| compound | system | method | remark | shortest S_ads–Cu_surf bond distance [angstrom] | largest change in S-S bond length on adsorption [angstrom] |
|---|---|---|---|---|---|
| Me2S2 adsorbed on bare Cu(111) | not dissociated, surface concentration 1.14E14 cm-2 | r²SCAN+rVV10 | at best metastable, as a reacted form is lower in r2SCAN+rVV10 | 2.31 | 0.069 |